Calculated properties

When a neutral F-site vacancy (3-fold site) in monoclinic Ag1 F4 Mg1 [P2$_{1}$/c] (vs. pure elements, 24 atoms/cell) is calculated with rev-vdW-DF2 (remark: doubtful: it includes the strain energy of another functional's geometry), the formation energy is 1.91 eV. When neutral Sb on the Au site in tetragonal Au1 La2 Sb4 [P$\bar{4}$m2] (vs. pure elements, 28 atoms/cell) is calculated with rSCAN (remark: doubtful: it includes the strain energy of another functional's geometry), the formation energy is 1.21 eV. When a neutral Fe-site vacancy in tetragonal Fe1 Ir1 Pd1 Rh1 [P4mm] (vs. pure elements, 32 atoms/cell) is calculated with r²SCAN, the formation energy is 1.63 eV. We ran r²SCAN on a neutral Fr-site vacancy in orthorhombic Fr1 Rb1 Sb3 [Fmmm] (vs. pure elements, 30 atoms/cell) and found that its formation energy is 1.95 eV. We ran r²SCAN on a neutral Cu interstitial defect in cubic Cl6 Fr2 Ni1 [Fm$\bar{3}$m] (vs. pure elements, 36 atoms/cell) (remark: doubtful) and found that its formation energy is -1.50 eV. When neutral Ni on the N site in tetragonal La2 N2 Ni1 [I4/mmm] (vs. pure elements, 25 atoms/cell) is calculated with SevenNet-l3i5 (machine-learned potential), the formation energy is 3.36 eV. When neutral Bi on the Pd site (site 1 of 3) in tetragonal Bi1 In2 Pd8 [P4/mmm] (vs. pure elements, 33 atoms/cell) is calculated with vdW-DF2 (remark: doubtful: it includes the strain energy of another functional's geometry), the formation energy is 2.52 eV. We ran MS0 on a neutral O interstitial defect in monoclinic Ga2 Hf1 Zr1 [C2] (vs. pure elements, 32 atoms/cell) (remark: doubtful: it includes the strain energy of another functional's geometry) and found that its formation energy is -3.96 eV. When neutral Ta on the W site in tetragonal Ta1 W2 [I4/mmm] (27-atom supercell, W-rich conditions) is calculated with OFR2 (remark: doubtful: it includes the strain energy of another functional's geometry), the formation energy is 0.47 eV. When a neutral Ca-site vacancy in trigonal Ca1 Mg6 Y2 [P$\bar{3}$1m] (vs. pure elements, 54 atoms/cell) is calculated with r²SCAN, the formation energy is 1.34 eV. When a neutral In-site vacancy in hexagonal C2 In1 Mg1 Zr4 [P$\bar{6}$m2] (vs. pure elements, 32 atoms/cell) is calculated with LDA (remark: doubtful: it includes the strain energy of another functional's geometry), the formation energy is 2.84 eV. We ran HSE on a neutral Sc-on-Zn antisite in Sc3ZnO [Pm-3m] (40-atom cell, from the pure elements) (remark: doubtful: it includes the strain energy of another functional's geometry) and found that its formation energy is 2.34 eV. When a neutral Te-site vacancy (3-fold site) in monoclinic Ca1 Cd2 Cs2 Te4 [C2/m] (vs. pure elements, 36 atoms/cell) is calculated with LDA (remark: doubtful: it includes the strain energy of another functional's geometry), the formation energy is 2.31 eV. When a neutral Mo-site vacancy (site 3 of 4) in triclinic Mo1 O3 [P1] (32-atom supercell, Mo-rich conditions) is calculated with GGA-PBEsol (remark: doubtful), the formation energy is 12.02 eV. When neutral Cd on the Sn site in rhombohedral CdSnO$_{3}$ (vs. pure elements, 40 atoms/cell) is calculated with GGA-PBEsol, the formation energy is 5.09 eV. We ran HSE on a neutral Ba-site vacancy (site 1 of 2) in monoclinic Ag1 Ba4 Ge1 [C2/c] (vs. pure elements, 24 atoms/cell) (remark: doubtful: it includes the strain energy of another functional's geometry) and found that its formation energy is 0.20 eV. We ran r²SCAN on a neutral O interstitial defect in gamma-VH$_{2}$ [Fm$\bar{3}$m] (24-atom supercell, V-rich conditions) (remark: doubtful) and found that its formation energy is -1.88 eV. When neutral Zn on the Cd site (site 1 of 3) in tetragonal Cd6 S7 Zn1 [I$\bar{4}$m2] (vs. pure elements, 28 atoms/cell) is calculated with GGA-PBEsol, the formation energy is -0.28 eV. We ran r²SCAN on neutral Ge on the Sn site (site 1 of 5) in monoclinic C1 Ge8 Sn5 [Cm] (vs. pure elements, 42 atoms/cell) and found that its formation energy is 0.90 eV. When a neutral Pt-site vacancy (site 1 of 4) in tetragonal Pd2 Pt9 Ti1 [P4/mmm] (vs. pure elements, 24 atoms/cell) is calculated with HSE (remark: doubtful: it includes the strain energy of another functional's geometry), the formation energy is 1.69 eV. We ran PET-OMat-S (machine-learned potential) on neutral S on the Pd site in cubic La1 Pd3 S4 [Pm$\bar{3}$n] (vs. pure elements, 32 atoms/cell) and found that its formation energy is 1.76 eV. When a neutral Ba-site vacancy (site 2 of 2) in trigonal Ba3 Nb2 O9 Y1 [P$\bar{3}$m1] (vs. pure elements, 30 atoms/cell) is calculated with r2SCAN+SOC, the formation energy is 2.93 eV. We ran r²SCAN on a neutral O-site vacancy (site 3 of 9) in monoclinic Al2 O3 [Pm] (30-atom supercell, Al-rich conditions) and found that its formation energy is 1.54 eV. When a neutral Ca vacancy in Rb4CaBr6 [R-3c] (44-atom cell, from the pure elements) is calculated with r²SCAN, the formation energy is 9.24 eV. We ran r²SCAN on a neutral Co vacancy in Ta2Co2AlSb [I-42d] (24-atom cell, from the pure elements) and found that its formation energy is 3.36 eV. We ran MS-B86bl on a neutral Au-site vacancy (site 3 of 7) in orthorhombic Au14 Cu1 Ge1 [Amm2] (vs. pure elements, 32 atoms/cell) (remark: doubtful: it includes the strain energy of another functional's geometry) and found that its formation energy is 0.52 eV. When a neutral La-site vacancy in tetragonal B1 Ir2 La1 Zn2 [P4/mmm] (vs. pure elements, 24 atoms/cell) is calculated with LDA (remark: doubtful: it includes the strain energy of another functional's geometry), the formation energy is 4.11 eV. We ran vdW-DF2 on a neutral As vacancy (site 4 of 7) in In4GaAl2As7 [Cm] (42-atom cell, from the pure elements) (remark: doubtful: it includes the strain energy of another functional's geometry) and found that its formation energy is 1.22 eV. We ran N12 on a neutral Ni-on-In antisite in YNi2In [P63/mmc] (32-atom cell, from the pure elements) (remark: doubtful: it includes the strain energy of another functional's geometry) and found that its formation energy is 1.06 eV. We ran r2SCAN+D3(BJ) on neutral Hg on the S site (next to 2 Hg) in triclinic Cd1 Hg5 S6 [P1] (vs. pure elements, 24 atoms/cell) and found that its formation energy is 1.98 eV. We ran r2SCAN+SOC on a neutral Te interstitial in monoclinic Be5 S8 Te2 Zn5 [Cm] (vs. pure elements, 40 atoms/cell) (remark: doubtful: it includes the strain energy of another functional's geometry) and found that its formation energy is 4.45 eV. We ran GGA-PBEsol on a neutral O interstitial in Ti5Si3N [P63/mcm] (36-atom cell, from the pure elements) and found that its formation energy is -1.89 eV.